{"formula": "La3Hf2ScGa6", "sg": "Cmmm", "xc": "PET-MAD-S 1.6 (machine-learned potential)", "remark": "doubtful: the cell and its end members may not have kept one structure", "ΔH_mix relative to LaScGa2 (P4/mmm) and LaHfGa2 (P4/mmm) [meV per atom]": 5.067}